| Formula | Symmetry | Case | Functional | Result |
|---|---|---|---|---|
| Al1 B5 N6 | P3m1 | at 6 GPa | GFN1-xTB (tight binding) | calculated direct band gap 0.931 eV |
| Ba3 Ga2 O6 | I4/mmm | - | DFT-HSE06 | calculated direct band gap 2.923 eV; harmonic mean of the directional hole effective masses 1.182 m_e |
| Sc2Si4O11 | P-1 | +1.6% uniaxial strain along [100], other dimensions held | DSH | calculated direct band gap 8.426 eV |
| CsCl3 | R-3m | - | HLE17 | calculated direct band gap 3.245 eV |